Computed values

- ZrSi2 in I4/mmm: WC mean density of states in a window of roughly ±0.2 eV centred on EF 0.801 states/eV per atom, avg. Fermi velocity vF 4.693 10⁵ m/s, ΔE relative to Cmcm 276.9 meV per atom
- HfGaGe in Imma, no. 74: GGA-PBEsol atomic volume 17.2 A^3/atom
- Sn3S2Se4 in P-3m1, no. 164, ε_biax = +3% in the (0001) plane: DFT-LDA (remark: doubtful: it relaxed to a cell whose proportions differ from the given one's by over 8%) atomic volume 23.9 A^3/atom
- RbLi2InCl6 in R-3, no. 148: HLE16 ε∞ (isotropic average) 2.194, static refractive index n(0) averaged over directions 1.481, double refraction (ne − no) -0.078
- AgGaSe2O8 in C2/m, no. 12: MACE-MPA-0 (machine-learned potential) atomic volume 15.1 A^3/atom
- Rh2Co3Ni in C2/m, +2% uniaxial strain along [001]: TM mean density of states in a window of roughly ±0.2 eV centred on EF 1.127 states/eV per atom, spin polarization around the Fermi energy -40.54 %, maximum site-projected spin moment 1.929 μ_B
- In3Al2P4Sb in R3m, no. 160: PET-MAD-S 1.6 (machine-learned potential) GH 30.54 GPa, Young's modulus (Voigt–Reuss–Hill average) 79.13 GPa, C11 106.8 GPa, C12 44.26 GPa, C13 37.30 GPa, C33 129.8 GPa
- NbRuBi in F-43m, no. 216: PET-MAD-S 1.6 (machine-learned potential) GH 49.49 GPa, Young's modulus (Voigt–Reuss–Hill average) 135.1 GPa, C11 270.9 GPa, C12 114.2 GPa, C44 36.07 GPa, ν_VRH 0.365
- SiGeO4 in Pnc2, no. 30: r2SCAN meta-GGA ε∞ (isotropic average) 3.680, static refractive index n(0) averaged over directions 1.918
- Sr5Se4Te in Immm, no. 71: HSE06 hybrid DFT (remark: doubtful) effective mass of electrons 0.38 m_e
- CuGaW2O6 in R3, no. 146, ε_biax = -0.8% in the (0001) plane: GGA-PBEsol (remark: without LO-TO splitting) highest-frequency Γ mode without LO–TO splitting 647 cm^-1
- In2GaAlAs3P in Cm, no. 8, (001) in-plane biaxial strain of +2%, no out-of-plane cell relaxation: HSE06 hybrid DFT (remark: without LO-TO splitting) highest-frequency Γ mode without LO–TO splitting 339 cm^-1
- PdNiGaAl in P4mm: HSE06 hybrid DFT lowest optical phonon frequency at Γ (imaginary shown as negative) 100.7 cm^-1
- ThCdNAs in R-3m, no. 166, uniaxial strain ∥ [11-20]: +1.5%: HSE06 hybrid DFT calculated bandgap energy 1.06 eV
- AlSb, ε_biax = +1.6% in the (110) plane: PET-OMat-S (machine-learned potential) direction-averaged lattice contribution to the thermal conductivity at 300 K 38.84 W/m·K, mean κ_lat of the monoisotopic crystal at T = 300 K 40.48 W/m·K [experimental value: unstrained AlSb (F-43m): thermal conductivity = 0.56 W/(cm K)]
- Sr4Te3 in R-3m, no. 166, uniaxial strain ∥ [11-20]: +1%: GGA-PBEsol strain energy 0.433 meV per atom, axial stress under uniaxial loading (tensile positive) 0.351 GPa